DFT results

According to DFT-r2SCAN, nickel diffusion by exchange with a vacancy in AlMo3 in Pm-3n (substitutional on the Mo site, paired with a Mo vacancy, chemical potentials limited by the elemental phases or spontaneous vacancy formation, competing compounds neglected) (remark: this method missed its lab check; an upper bound; diffusion in real samples may be far faster) has a Mo-rich activation energy for diffusion via equilibrium vacancies of 5.78 eV and an Al-rich activation energy for diffusion via equilibrium vacancies of 5.43 eV.

At the RPBE on r2SCAN geometries level, germanium diffusion by exchange with a vacancy in tungsten monocarbide in P-6m2 (substitutional on the W site, paired with a W vacancy, chemical potentials limited by the elemental phases or spontaneous vacancy formation, competing compounds neglected) (remark: the same calculation in r2SCAN missed its lab check; diffusion in real samples may be far faster) shows a W-rich activation energy for diffusion via equilibrium vacancies of 8.68 eV and a C-rich activation energy for diffusion via equilibrium vacancies of 8.27 eV.